{"formula": "polar-face SiO2/4H-SiC interface model 4", "case": "C atom (bonded to 1 H at 1.08 Å and 3 C at 1.64 to 1.65 Å; 0.9 Å from the defect's centre; 0.9 Å into the 4H-SiC from the interface at the Si face (0001) of 4H-SiC) at a regular C-C bond with added F (charge -1; 0.2 Å into the 4H-SiC from the interface at the Si face (0001) of 4H-SiC) in a stack", "xc": "hybrid DFT (HSE06)", "remark": "one small model of the interface; the passivant doesn't stay bonded at the defect", "carbon partial atomic charge (IAO scheme, ground state) [e]": -0.10}